[r2SCAN meta-GGA] La2 Ru2 Zn1 (C2/m, #12), neutral antisite lanthanum on the ruthenium sublattice (La_Ru), 30-site supercell: density of states within about 0.4 eV of the Fermi level = 0.683 states/eV per atom
[DFT-LDA] L12 TiPd₃, platinum at the palladium position (Pt_Pd), 8.33% Pt substitution: density of states within about 0.4 eV of the Fermi level = 0.817 states/eV per atom
[DFT (PBEsol)] C1 Nb1 Sn1 V1 (P3̄m1, #164), chromium at the vanadium position (Cr_V), site fraction 1/8: density of states within about 0.4 eV of the Fermi level = 0.654 states/eV per atom, spin polarisation near the Fermi level = 3.01 %, net spin moment of the cell = 0.907 μB, largest spin moment on one atom = 0.632 μB
[HISS] Mg3Ru2Ga3 (P-62m), Pt substituting for Ru, 1 in 6: density of states within about 0.4 eV of the Fermi level = 0.333 states/eV per atom
[r2SCAN meta-GGA] Nb8Cu (Fmmm): density of states within about 0.4 eV of the Fermi level = 1.017 states/eV per atom
[HSE06 hybrid DFT] Mg9InGa2 (P4/mmm), Ge substituting for Ga, 25% Ge: density of states within about 0.4 eV of the Fermi level = 0.338 states/eV per atom
[DFT (PBEsol)] Ca1 La2 Zn1 (Immm, #71), neutral antisite lanthanum on the zinc sublattice (La_Zn), 36-site supercell: density of states within about 0.4 eV of the Fermi level = 1.088 states/eV per atom
[r2SCAN+SOC] Ge2 Pt1 (Pnnm, #58), (110) surface, film 12.7 angstroms in thickness: density of states within about 0.4 eV of the Fermi level = 0.322 states/eV per atom
[SCAN+rVV10] Cr2 O6 Y1 (P3̄1m, #162), manganese at the chromium position (Mn_Cr), site fraction 1/6: density of states within about 0.4 eV of the Fermi level = 0.391 states/eV per atom, spin polarisation near the Fermi level = 100 %, net spin moment of the cell = 10 μB, largest spin moment on one atom = 2.695 μB
[OFR2] Al4 C7 P1 Ti12 (P6̄m2, #187), distant dopant pair: density of states within about 0.4 eV of the Fermi level = 0.340 states/eV per atom
[DFT (PBEsol)] PtCo2NiIrAl5 (Cm): density of states within about 0.4 eV of the Fermi level = 0.488 states/eV per atom, spin polarisation near the Fermi level = 3.22 %, largest spin moment on one atom = 0.730 μB, energy of mixing from PtCo2Ni2Al5 and PtCo2Ir2Al5 in the R3m structure = 2.110 meV/atom
[HISS] Ca1 In4 Ni1 (Cmcm, #63): density of states within about 0.4 eV of the Fermi level = 0.298 states/eV per atom